First-principles data

At the harmonic transition-state theory on optB88-vdW//rev-vdW-DF2 level, the reaction NH3* + F* → NH2* + HF* on Pt(111) (remark: the same calculation in rev-vdW-DF2 missed its lab check on barriers) shows a lg(k_rev/s⁻¹) at 300 °C, site-normalised, unit coverages of 8.1.